KRh4Ge6 (I-42m) by r²SCAN => shear modulus 57 GPa, elastic modulus (E) 149 GPa
Th5Rh2 (C2/c) by r²SCAN => shear modulus 25 GPa, elastic modulus (E) 68 GPa
MgMoO4 (P-1), no spin by r²SCAN => shear modulus 43.1 GPa, elastic modulus (E) 117 GPa
Mg17Al11Si (Cm) by r²SCAN => shear modulus 27 GPa, elastic modulus (E) 70 GPa
Li2Co3B2 (Pbam) by r²SCAN => shear modulus 94 GPa, elastic modulus (E) 234 GPa
CaVSi4O11 (Pna21) by r2SCAN+U => shear modulus 24 GPa, elastic modulus (E) 60 GPa
Ga5P3Te3 (Pc) by r2SCAN+rVV10 => shear modulus 38 GPa, elastic modulus (E) 94 GPa
Cu2AlBSe4 (I-4) by r2SCAN+rVV10 => shear modulus 40 GPa, elastic modulus (E) 104 GPa